cubic CaCsH3 (Pm-3m, cubic), (111) biaxial strain, ε = +2% | CHGNet 0.3.0 (machine-learned potential) | energy relative to the unstrained cell 1.503 meV/atom | mean in-plane stress, positive in tension 0.611 GPa
rock salt KBr (Fm-3m, cubic) | HSE06@PBE | calculated smallest direct gap 5.586 eV; vs experimental value: band gap 7.5 eV (rock-salt, approximate)
orthorhombic LiF2 (Cmce, orthorhombic) | SevenNet-l3i5 (machine-learned potential) (remark: doubtful: it includes the strain energy of another functional's geometry) | formation energy -1.84 eV/atom
sudburyite (PdSb) (P63/mmc), at 1 GPa | DFT (PBE) | density of states within about 0.2 eV of the Fermi level 0.465 states/eV per atom | mean Fermi velocity 7.909 10⁵ m/s
TiAlO3 (R-3) | SevenNet-0 (machine-learned potential) | volume 9.7 Å³/atom
Ta2O5 (Pbam) | DFT (r2SCAN) | energy relative to the I4/mmm structure -63.27 meV/atom
trigonal Ta5Ti3C4 (P3m1, trigonal), -1.5% strain along the [0001] axis, no transverse cell relaxation | PW91 (remark: doubtful: the average over energy may be far from the value at the Fermi level itself, and can even change the other way) | density of states within about 0.4 eV of the Fermi level 0.609 states/eV per atom
rhombohedral NbTaLiNaO6 (R3, rhombohedral) | MACE-MPA-0 (machine-learned potential) (remark: without LO-TO splitting) | highest zone-center phonon frequency 896 cm-1
trigonal Te (P3121, trigonal), (0001) biaxial strain, ε = +1.6% | PBE+D3(BJ) | energy relative to the unstrained cell 1.929 meV/atom | mean in-plane stress, positive in tension 0.602 GPa
ErFe4Ge2 (Pnnm) | DFT (PBE) | volume 14.7 Å³/atom
Cd4SSe2Te (P3m1), -1% biaxial strain in the (0001) plane | DFT (PBE) | calculated band gap 0.00 eV
AlB2-type NbB2, (0001) biaxial strain, ε = -2.4% | PET-OMAD-S (machine-learned potential) | energy relative to the unstrained cell 12.99 meV/atom | mean in-plane stress, positive in tension -9.116 GPa
NaCd4As3 (R-3m) | DFT (r2SCAN) | density of states within about 0.2 eV of the Fermi level 0.023 states/eV per atom
tetragonal Ni3Pd3CoMn (P-4m2, tetragonal) | SevenNet-l3i5 (machine-learned potential) (remark: without LO-TO splitting) | highest zone-center phonon frequency 262 cm-1
triclinic Au2AgLiCl8 (P-1, triclinic) | PBE+D3(BJ) | hole mass (harmonic mean over directions) 2.593 m_e
hexagonal ZnCo2Sm (P63/mmc, hexagonal) | DFT (PBE) | lattice constant a 5.121 Å | lattice constant c 16.84 Å